According to PET-OMat-S (machine-learned potential), Cu1 Pd2 Sn1 [Fm-3m] (at 4 GPa) has an enthalpy difference with respect to the P4/mmm structure of -17.09 meV atom⁻¹.